- β-ZrSi in Cmcm, dilute Ge solute: r2SCAN meta-GGA E_sol(Ge_Si) -0.96 eV, E_sol(Ge_Si) at the solubility limit 0.08 eV, Ge_Si defect relaxation volume ΔV_rel 2.0 Å3, Ge–vacancy binding energy for Ge on the Si site 0.25 eV